Simulation summary

In3Pt4Ba2Sb (space group P-4m2) was studied in r2SCAN meta-GGA, where its bulk resistivity times mean free path along the axis where the product is largest equals 70.4 ×10⁻¹⁶ Ω m².